Calculated properties

We ran r2SCAN+rVV10 on a CaCd₂As₂ (0001) (P3̄m1)/AgTcO₄ (001) (I4₁/a) junction and found that its separation work is 0.684 J/m2, its smallest cross-interface atomic separation is 2.31 Å and its interface dipole is -1.59 eV. We ran r2SCAN+rVV10 with HSE06 band edges on RuAl (110)/Mg-terminated KMgF₃ (001) (cubic perovskite structure) and found that its Schottky barrier to the conduction band is 4.55 eV. We ran r2SCAN+rVV10 with HSE06 band edges on the FeSi (100) (P2₁3)/ZrO₂ (111) (Fm3̄m) interface, lattice match 2 and found that its valence band step from the substrate to the film is 2.66 eV and its conduction band step from the substrate to the film is -0.878 eV. We ran r2SCAN+rVV10 on Ce (001)/TiAl-terminated Ti₃AlC (001) (antiperovskite structure) and found that its ideal work of separation (W_sep) is 2.34 J/m2, its metal–substrate work of adhesion W_a (not exceeding 2σ_metal) is 2.34 J/m2, its Young's contact angle is 53.3 degrees and its interlayer distance at the interface is 2.46 Å. We ran r2SCAN+rVV10 on Na(110) on TiN(110) (rock salt structure) and found that its ideal work of separation (W_sep) is 1.51 J/m2, its metal–substrate work of adhesion W_a (not exceeding 2σ_metal) is 0.526 J/m2, its Young's contact angle is 0 degrees and its interlayer distance at the interface is 1.90 Å. We ran DFT (r2SCAN) on S-doped Ni at 600 K and found that its grain boundary segregation free energy is -1.26 eV, its most negative segregation energy is -1.67 eV and its solute relaxation volume is 1.85 Å3. When a Nb (110) (Im3̄m)/BaTe₃ (100) (P4̄2₁m) junction is calculated with r2SCAN+rVV10 (remark: this method failed a lab check: work of separation), the separation work is 2.64 J/m2. When F-43m ScPdSb(110) on I41/amd HfSiO4(101) is calculated with r2SCAN+rVV10, the separation work is 1.39 J/m2, the smallest cross-interface atomic separation is 2.12 Å and the interface dipole is 1.83 eV.